First-principles data

α-Al2O3, C–H complex (C_{O}–H_{i}), charge 0, spin 1/2, about C1 symmetry, nucleus: O with 4 Al at 1.86 to 1.99 Å, 2.81 Å from the atom with the most spin; HSE06 hybrid DFT; isotropic part of the ¹⁷O hyperfine tensor: -16.6 MHz; ¹⁷O axial hyperfine parameter b with A∥ = a + 2b: -5.69 MHz; eQV_zz/h at the ¹⁷O nucleus: 2.39 MHz; electric field gradient asymmetry parameter: 0.41; Voronoi atomic spin population ρ: 0.034 electrons; s-orbital spin population in the atom's PAW sphere: 0.002 electrons
vacancy-compensated Be-doped Pca2₁ Hf0.5Zr0.5O2, Be on 3.12% of cation sites and vacancies on 1.56% of O sites, Zr16Hf15BeO63 SQS (one configuration), (111) film, in-plane strain -2% biaxial, single domain, long axis labelled 1, polarization axis labelled 3 with its sense taken from the fluorite parent; r²SCAN+rVV10; clamped-ion piezoelectric constant e33: 0.58 C/m2; e33 − e33^(0), with e33^(0) the clamped-ion term: -2.36 C/m2; frozen-ion elastic constant C33: 449 GPa
V_O in TiN(001)/a-Al2O3/TiN(001) with 5.2×10¹⁴ cm⁻² extra O, N = 8.6×10¹³ cm⁻², a-Al2O3 site coordinated to 3 Al, 3.8 Å from the electrode's outermost plane at interface 2; LAK (remark: one site in one model; includes a wider rearrangement of the stack; not checked against measurements); E_f at the electrode's EF (O2 molecule reference): 4.94 eV; oxygen scavenging energy of this site, with the O ending as an interstitial in the electrode interior (negative = favorable): 6.65 eV; ΔE_scav for O from this site into a N vacancy already present in the electrode (< 0 favourable): 0.20 eV
(2×1) Si(001) with H termination everywhere else, band of the antisymmetric deformation of SiH3 bonded to Si (2 modes per cell) at the reacting site after the step Si2H6(g) → Si2H5* + H* (at the two atoms of one dimer (bare Si and bare Si)), 2.4 nm² surface cell; rev-vdW-DF2 (remark: not checked against measurements; the product may have lower forms); out-of-plane IR intensity per cell: 36 km/mol
TiN(111), with a full layer of NH in the places of the next N, reaction N-H* + MoCl5 → N-MoCl4* + HCl, 0.93 nm² cell; optB88-vdW//r²SCAN+rVV10 (remark: r2SCAN+rVV10 missed its lab check on barriers; a lower path may exist; crowded by its periodic images; the adsorbed molecule is an ion); reaction barrier from the adsorbed state: 1.55 eV
clean Al(111) surface, Cl atom (bonded to Al of the surface) of the adsorbed product of the step MoCl4* → MoCl3* + Cl* (earlier: MoCl5 dissociates at its bond to Cl), θ = 0.91 nm⁻²; r²SCAN+rVV10 (remark: the product may have lower forms); interatomic distance of the Cl-Al bond (adsorbate to substrate): 2.11 angstrom; vertical distance above the highest heavy atom of the adsorbate-free surface: 3.5 angstrom
solid Ga(C8H14NO)Cl2 (C8H14NO has SMILES CC([O-])=CC(C)=NC(C)C), crystalline molecular solid, P21/c symmetry, primitive-cell Z = 4; PBE0-D4//rev-vdW-DF2 (remark: the same calculation in rev-vdW-DF2 missed its lab check on differences between like compounds); sublimation energy excluding zero-point and thermal contributions: 112.5 kJ mol⁻¹; subl. enthalpy (298 K, ΔE_static − 2RT approximation): 107.6 kJ mol⁻¹; D4 dispersion correction to the static sublimation energy: 102.0 kJ mol⁻¹
bixbyite In2O3 (Ia-3), H on O's site, charge +1, no free-carrier scattering; r²SCAN + T-matrix and Boltzmann transport (remark: this method missed its lab check on dopants that give free carriers; the defect's scattering is probably a little low; rough, as an atom is too loosely held to be harmonic); κL at 300 K with 1 × 10¹⁷ defects/cm³: 13.4 W m-1 K-1; lattice component of the thermal conductivity at 300 K with 1 × 10¹⁸ defects per cm³: 13.4 W m-1 K-1; lattice thermal conductivity at 300 K for a defect concentration of 1 × 10¹⁹ cm⁻³: 12.9 W m-1 K-1; κph (T = 300 K, N_def = 1 × 10²⁰ cm⁻³): 10.1 W m-1 K-1; lattice part of the thermal conductivity at 300 K with 1 × 10²¹ defects per cm³: 5.41 W m-1 K-1
a-GaZnO (Ga:Zn = 1:2), Zn atom (neighbours O at 1.98, 1.98, 2.02 and 2.36 Å; nearest metal Zn at 2.81 Å; 1.38 Å from the defect) at an O vacancy (charge +1; the missing O was bonded to 1 Ga and 2 Zn; nearest metals Zn at 1.4 Å, Ga at 1.8 Å, Zn at 3.0 Å, Zn at 3.3 Å and Ga at 3.4 Å); LAK on r²SCAN geometries (remark: a learned potential made the glass; this form is never the stable one in HSE06); s-orbital spin population in the atom's PAW sphere: 0.013 electrons; α minus β p-electron population in the atom's PAW sphere: 0.022 electrons; local d spin magnetization in the PAW sphere: 0.023 electrons
aqueous [MoCl(OH)2(H2O)3], octahedral, quartet; B3LYP-D4/C-PCM with no outer waters; bond distance between Mo and Cl: 2.450 angstrom; Mo–O(hydroxo) bond length: 2.032 angstrom; minimum Mo–O(H2O) bond distance: 2.230 angstrom; Mo–H2O bond length (max): 2.257 angstrom
copper atom replacing aluminum at the Σ3 [1-10](112) symmetric tilt grain boundary in RuAl of CsCl type, areal solute density 1/0.87 nm⁻²; DFT (PBEsol) (remark: not checked against measurements; a lower, rearranged form isn't counted); segregation energy at the most stable site, relative to a substitutional site in bulk RuAl (negative = favorable segregation): -0.33 eV
Zn(CH3)2 + N2H4 → Zn(NH2NH)(CH3) + CH4 (gas-phase protonolysis); r²SCAN-D4//ωB97X-D3(BJ); enthalpy of reaction at 298 K: -36.5 kJ mol⁻¹